Calculated properties

When an O vacancy near the interface of amorphous ZrO2 on amorphous SiO2 (5.6 Å into the amorphous ZrO2 from interface 1, at a site bonded to 3 Zr) is calculated with HSE06 (remark: one site in one model; a lower structure may be missing; this method missed its lab check), the vertical defect level above the valence band edge of amorphous ZrO2, charge state +2 to +1 is 5.09 eV, the reorganization energy in the final charge state, q = +2 → +1 is 1.06 eV, the vertical defect level above the valence band edge of amorphous ZrO2, charge state +1 to +2 is 2.74 eV, the reorganization energy in the final charge state, q = +1 → +2 is 1.29 eV and the configuration-coordinate difference ΔQ between the +2 and +1 charge states is 3.9 amu^½ Å. We ran HSE06 on V_O near the a-ZrO2/a-Al2O3 interface (1.7 Å into the amorphous ZrO2 from interface 2, at a site bonded to 1 Al + 2 Zr) (remark: one site in one model; the glass itself may hold the carrier; a nearby site is lower; a lower state of another sort isn't counted; includes a wider rearrangement of the stack; the carrier is trapped on other atoms nearby; not converged with the cell's size; a lower structure may be missing; this method missed its lab check) and found that its vertical defect level above the valence band edge of amorphous ZrO2, charge state +1 to +2 is 2.95 eV, its reorganization energy in the final charge state, q = +1 → +2 is 1.15 eV and its configuration-coordinate difference ΔQ between the +2 and +1 charge states is 3.4 amu^½ Å.